- TiSiO₄ (space group F222), in the unit cell of SnSiO₄: PBE calculated smallest direct gap 3.441 eV